Calculated properties

| compound | symmetry | case | theory | remark | PAW-sphere p spin population of the atom [electrons] |
|---|---|---|---|---|---|
| hafnon (hafnium silicate) | - | P–Y complex (P_{Si}–Y_{Hf}), charge -1, spin 1/2, about C1 symmetry, nucleus: O with 1 P at 1.61 Å and 2 Hf at 2.19 to 2.30 Å, 1.61 Å from the atom with the most spin | hybrid DFT (HSE06) | this charge is never the stable one | 0.022 |
| h-boron nitride | - | N–H complex (N_{B}–H_{i}), at the measured lattice, charge -2, spin 1/2, about C1 symmetry, nucleus: N with 3 B at 1.42 to 1.53 Å, 2.49 Å from the atom with the most spin | hybrid DFT (HSE06) | - | 0.011 |
| α-alumina | R-3c, no. 167 | Y–H complex (Y_{Al}–H_{i}), charge 0, spin 1/2, about C1 symmetry, nucleus: O with 4 Al at 1.86 to 1.98 Å and 1 H at 2.01 Å, 2.01 Å from the atom with the most spin | hybrid DFT (HSE06) | this charge is never the stable one | 0.046 |
| alpha-quartz silica | P3221, no. 154 | Mg–Cu complex (Mg_{Si}–Cu_{i}), charge +2, spin 3/2, about C1 symmetry, nucleus: O with 1 Si at 1.68 Å and 1 Mg at 1.93 Å, 3.18 Å from the atom with the most spin | hybrid DFT (HSE06) | - | 0.672 |
| beta-Si3N4 | P63/m | Hg on Si's site, charge -1, spin 1/2, about Cs symmetry, nucleus: N with 2 Si at 1.66 Å and 1 Hg at 2.07 Å, 3.19 Å from the atom with the most spin | hybrid DFT (HSE06) | - | 0.069 |
| cubic yttrium oxide | Ia-3, no. 206 | Ge–N complex (Ge_{Y}–N_{O}), charge -1, spin 1/2, on the Y site with 6 O at a mean 2.28 Å, about C1 symmetry, nucleus: O with 3 Y at 2.13 to 2.22 Å, 2.98 Å from the atom with the most spin | hybrid DFT (HSE06) | this charge is never the stable one | 0.037 |
| monoclinic HfO2 | P21/c | C on O's site next to Ti on Hf's site, charge -1, spin 1/2, on the O site with 4 Hf at a mean 2.20 Å, about C1 symmetry, nucleus: O with 1 Ti at 2.02 Å and 2 Hf at 2.04 to 2.10 Å, 2.73 Å from the atom with the most spin | hybrid DFT (HSE06) | this charge is never the stable one | 0.010 |
| monoclinic ZrO2 | P21/c | vanadium (V, which isn't a vacancy) on Zr's site, charge -2, spin 3/2, about C1 symmetry, nucleus: O with 3 Zr at 2.11 to 2.21 Å and 1 V at 2.21 Å, 2.21 Å from the atom with the most spin | hybrid DFT (HSE06) | - | 0.001 |
| beta-Ga2O3 | C2/m | Fe on Ga's site next to Li on Ga's site, charge 0, spin 5/2, on the Ga site with 4 O at a mean 1.84 Å and the Ga site with 6 O at a mean 2.00 Å, about C1 symmetry, nucleus: O with 2 Ga at 1.83 to 1.98 Å and 1 Fe at 1.94 Å, 1.94 Å from the atom with the most spin | hybrid DFT (HSE06) | - | 0.092 |
| hexagonal lanthanum oxide | P-3m1, no. 164 | O–O complex (O_{i}–O_{i}), charge -1, spin 1/2, about C1 symmetry, nucleus: O with 4 La at 2.34 to 2.42 Å and 1 O at 2.49 Å, 2.49 Å from the atom with the most spin | hybrid DFT (HSE06) | this charge is never the stable one | 0.085 |
| α-quartz GeO2 | P3121 | F on O's site next to F on O's site, charge -1, spin 1/2, about C1 symmetry, nucleus: O with 2 Ge at 1.72 to 1.82 Å, 1.82 Å from the atom with the most spin, the higher in isotropic coupling's size of 2 such | hybrid DFT (HSE06) | this charge is never the stable one | 0.032 |
| wurtzite aluminum nitride | - | Ge–Ti complex (Ge_{Al}–Ti_{Al}), charge +1, spin 1/2, about Cs symmetry, nucleus: N with 3 Al at 1.87 to 1.90 Å and 1 Ti at 1.95 Å, 1.95 Å from the atom with the most spin, mean of 2 alike | hybrid DFT (HSE06) | - | -0.009 |